Relaxed structures from a DFT study of Ta on Hf's site at the coherent twin boundary through the cations on (111) in HfN (Fm-3m)

They can include metastable forms and reference structures, such as a clean host or a free molecule. Learned potentials proposed many of the starting structures, and made any amorphous part.

A guest at one site (Hf125N126Ta), relaxed in r2SCAN:
252
Lattice="9.6 0 0 -4.8 8.3139 0 0 0 36.7369" pbc="T T T"
Ta 1.6 0.924 1.236
Hf 4.771 0.924 1.248
Hf 8.029 0.924 1.248
Hf 0.014 3.67 1.248
Hf 3.186 3.67 1.248
Hf -1.614 6.491 1.248
Hf 1.6 6.466 1.243
Hf 4.814 6.491 1.248
Hf 6.4 3.695 1.259
N 6.4 1.834 2.525
N -1.589 4.625 2.525
N 1.6 4.622 2.543
N 4.789 4.625 2.525
N 0.003 7.388 2.543
N 3.197 7.388 2.543
N -0.008 1.852 2.557
N 3.208 1.852 2.557
N -3.2 7.381 2.557
Hf 0.008 0.004 3.825
Hf 3.192 0.004 3.825
Hf 6.4 0.01 3.848
Hf 1.6 2.762 3.825
Hf -0.009 5.538 3.848
Hf 3.209 5.538 3.848
Hf 4.818 2.782 3.854
Hf 7.982 2.782 3.854
Hf 6.4 5.522 3.854
N 1.6 0.924 5.174
N 4.785 0.916 5.173
N 8.015 0.916 5.173
N 0.014 3.686 5.173
N 3.186 3.686 5.173
N 6.4 3.695 5.18
N -1.601 6.483 5.173
N 1.6 6.466 5.171
N 4.801 6.483 5.173
Hf -0.004 1.85 6.47
Hf 3.204 1.85 6.47
Hf 6.4 1.853 6.456
Hf -1.605 4.616 6.456
Hf 1.6 4.624 6.476
Hf 4.805 4.616 6.456
Hf -3.2 7.385 6.47
Hf 0.005 7.387 6.476
Hf 3.195 7.387 6.476
N 0 0 7.724
N 3.2 0 7.724
N 6.4 0.005 7.727
N 1.6 2.771 7.724
N 4.802 2.773 7.731
N 7.998 2.773 7.731
N -0.005 5.54 7.727
N 3.205 5.54 7.727
N 6.4 5.54 7.731
Hf 1.6 0.924 9.119
Hf 4.8 0.925 9.118
Hf 8 0.925 9.118
Hf -0.001 3.694 9.118
Hf 3.201 3.694 9.118
Hf 6.4 3.695 9.12
Hf -1.601 6.466 9.118
Hf 1.6 6.466 9.119
Hf 4.801 6.466 9.118
N -1.599 2.771 10.51
N 1.6 2.773 10.508
N 4.799 2.771 10.51
N -3.2 5.544 10.51
N 0.002 5.544 10.51
N 3.198 5.544 10.51
N -1.598 8.313 10.508
N 1.6 8.311 10.51
N 4.798 8.313 10.508
Hf 0 1.847 11.769
Hf 3.2 1.847 11.769
Hf 6.4 1.848 11.767
Hf -1.6 4.619 11.767
Hf 1.6 4.618 11.772
Hf 4.8 4.619 11.767
Hf -3.2 7.39 11.769
Hf 0 7.39 11.772
Hf 3.2 7.39 11.772
N 1.6 0.924 13.062
N 4.801 0.925 13.062
N 7.999 0.925 13.062
N -0.002 3.695 13.062
N 3.202 3.695 13.062
N 6.4 3.695 13.063
N -1.6 6.465 13.062
N 1.6 6.466 13.062
N 4.8 6.465 13.062
Hf 0 0 14.393
Hf 3.2 0 14.393
Hf 6.4 -0.001 14.395
Hf -1.599 2.771 14.394
Hf 1.6 2.772 14.393
Hf 4.799 2.771 14.394
Hf -3.2 5.544 14.394
Hf 0.001 5.543 14.395
Hf 3.199 5.543 14.395
N 0.001 1.847 15.7
N 3.199 1.847 15.7
N 6.4 1.848 15.698
N -1.6 4.619 15.698
N 1.6 4.617 15.7
N 4.8 4.619 15.698
N -3.2 7.391 15.7
N -0.001 7.391 15.7
N 3.201 7.391 15.7
Hf 1.6 0.924 16.996
Hf 4.801 0.924 16.996
Hf 7.999 0.924 16.996
Hf -0.001 3.696 16.996
Hf 3.201 3.696 16.996
Hf 6.4 3.695 16.995
Hf -1.599 6.465 16.996
Hf 1.6 6.466 16.994
Hf 4.799 6.465 16.996
N 0 0 18.305
N 3.2 0 18.305
N -1.6 2.771 18.306
N 1.6 2.771 18.305
N 4.8 2.771 18.306
N -3.2 5.543 18.306
N 0.001 5.543 18.307
N 3.199 5.543 18.307
N 1.6 8.313 18.307
Hf 0.001 1.847 19.616
Hf 3.199 1.847 19.616
Hf 6.4 1.848 19.617
Hf -1.6 4.619 19.617
Hf 1.6 4.617 19.617
Hf 4.801 4.619 19.617
Hf -3.2 7.391 19.616
Hf -0.001 7.391 19.617
Hf 3.201 7.391 19.617
N 1.6 0.924 20.914
N 4.801 0.924 20.913
N 7.999 0.924 20.913
N -0.001 3.696 20.913
N 3.201 3.696 20.913
N 6.4 3.695 20.914
N -1.6 6.465 20.913
N 1.6 6.466 20.91
N 4.8 6.465 20.913
Hf 3.201 0 22.218
Hf 9.599 0 22.218
Hf -1.599 2.771 22.219
Hf 1.6 2.772 22.218
Hf 4.799 2.771 22.219
Hf -3.2 5.543 22.219
Hf 0.002 5.543 22.22
Hf 3.198 5.543 22.22
Hf 1.6 8.312 22.22
N 0 1.847 23.55
N 3.2 1.847 23.55
N 6.4 1.849 23.55
N -1.602 4.618 23.55
N 4.802 4.618 23.55
N -3.2 7.391 23.55
N 1.6 4.618 23.551
N -0.001 7.391 23.551
N 3.201 7.391 23.551
Hf 1.6 0.924 24.841
Hf 4.8 0.924 24.842
Hf 8 0.924 24.842
Hf 0 3.695 24.842
Hf 3.2 3.695 24.842
Hf 6.4 3.695 24.846
Hf -1.6 6.466 24.842
Hf 1.6 6.466 24.842
Hf 4.8 6.466 24.842
N 0 0 26.103
N 3.2 0 26.103
N -1.599 2.771 26.102
N 1.6 2.771 26.103
N 4.799 2.771 26.102
N -3.2 5.544 26.102
N 0.001 5.543 26.104
N 3.199 5.543 26.104
N 1.6 8.313 26.104
Hf 0 1.848 27.494
Hf 3.2 1.848 27.494
Hf 6.4 1.848 27.494
Hf -1.6 4.619 27.494
Hf 1.6 4.618 27.494
Hf 4.8 4.619 27.494
Hf -3.2 7.39 27.494
Hf -0.001 7.391 27.494
Hf 3.201 7.391 27.494
N 6.4 0.001 28.887
N 1.6 2.773 28.885
N 4.803 2.773 28.882
N 7.997 2.773 28.882
N 0 5.542 28.887
N 3.2 5.542 28.887
N 6.4 5.539 28.882
N -1.598 8.313 28.885
N 4.798 8.313 28.885
Hf 1.6 0.924 30.138
Hf 4.799 0.928 30.145
Hf 8.001 0.928 30.145
Hf -0.003 3.692 30.145
Hf 3.203 3.692 30.145
Hf -1.605 6.465 30.145
Hf 1.6 6.466 30.137
Hf 4.805 6.465 30.145
Hf 6.4 3.695 30.156
N 0.001 1.847 31.44
N 3.199 1.847 31.44
N 6.4 1.836 31.435
N -1.59 4.624 31.435
N 1.6 4.625 31.436
N 4.79 4.624 31.435
N -3.2 7.391 31.44
N 0.005 7.387 31.436
N 3.195 7.387 31.436
Hf 0.002 0.001 32.768
Hf 3.198 0.001 32.768
Hf 6.4 0.004 32.773
Hf 1.6 2.769 32.768
Hf 4.81 2.777 32.766
Hf 7.99 2.777 32.766
Hf -0.003 5.541 32.773
Hf 3.203 5.541 32.773
Hf 6.4 5.531 32.766
N 1.6 0.924 34.076
N 4.79 0.927 34.075
N 8.01 0.927 34.075
N 0.002 3.684 34.075
N 3.198 3.684 34.075
N 6.4 3.695 34.083
N -1.608 6.474 34.075
N 1.6 6.466 34.07
N 4.808 6.474 34.075
Hf 0.011 1.841 35.387
Hf 3.189 1.841 35.387
Hf 6.4 1.843 35.363
Hf -1.596 4.621 35.363
Hf 1.6 4.627 35.363
Hf 4.796 4.621 35.363
Hf -3.2 7.403 35.387
Hf 0.007 7.386 35.363
Hf 3.193 7.386 35.363
N 6.4 0.009 36.688
N 1.6 2.786 36.665
N 4.804 2.773 36.678
N 7.997 2.773 36.678
N -0.008 5.538 36.688
N 3.208 5.538 36.688
N 6.4 5.539 36.678
N -1.587 8.307 36.665
N 4.787 8.307 36.665
